Computed values

Calculations on electrons in Bi4Te3S3 (space group R3m) with HSE06 + SOC yield a highest power factor normalised by the relaxation time at 300 K of 0.97 ×10¹⁰ W/(m K² s), a highest power factor normalised by the relaxation time at 600 K of 3.1 ×10¹⁰ W/(m K² s) and a highest power factor normalised by the relaxation time at 900 K of 6.8 ×10¹⁰ W/(m K² s).